Crystal & Case & Theory & Remark & Result \\
\hline
InSb:N (F-43m, N_N = 2.3×10²⁰ cm⁻³, 1.56% of Sb sites) & without spin-orbit coupling, r2SCAN+rVV10 cell size and shape kept as before doping, periodically spaced neutral dopants & TASK on r2SCAN geometries & not checked against measurements & dopant-induced VB edge shift (host-core reference) -0.020 eV; valence-band-edge spectral weight after doping 96 %; N-projected weight of the valence-band edge 0.4 %; dopant-induced CB edge shift (host-core reference) -0.423 eV; spectral weight retained by the conduction band edge 59 %; proportion of the CBM wavefunction residing on N 3.7 % \\
ZB gallium arsenide & Ta at an interstitial site (Ta$_\text{i}$), total magnetic moment 3 μB for q = +2 and 2 μB for q = +1 & hybrid DFT (HSE06) & such barriers missed their lab check, and real ones can be far lower & electron capture barrier from Marcus theory (initial charge state +2) 0.09 eV; hole capture barrier E$_b$ (classical, CCD, initial charge state q = +1) 0.76 eV; Marcus barrier for hole capture in charge state +1 0.61 eV \\
a single Au adatom on Ag(111) under 3% of biaxial compression & - & r2SCAN+rVV10 & not checked against measurements & adatom migration barrier for hopping in the most favorable direction 0.054 eV \\
extra O atom at an interstitial site near the amorphous HfO$_2$/amorphous In$_3$GaZn$_2$O$_8$ interface & 4.3 Å deep in a-In$_3$GaZn$_2$O$_8$ from interface 2, coordination 2 In + 2 Zn (q = +2), 3 In + 1 Zn (q = -2) & hybrid DFT (HSE06) & one site in one model; the glass itself may hold the carrier; the defect moves or rebonds away from this site; its depth differs with its charge; this method missed its lab check & (+2/+1) charge transition level above the VBM of amorphous In$_3$GaZn$_2$O$_8$ 0.70 eV; depth of the (+2/+1) defect level below the conduction band edge of amorphous In$_3$GaZn$_2$O$_8$ 1.57 eV; (+2/+1) charge transition level above the VBM of amorphous HfO$_2$ 0.83 eV; depth of the (+2/+1) defect level below the conduction band edge of amorphous HfO$_2$ 4.72 eV \\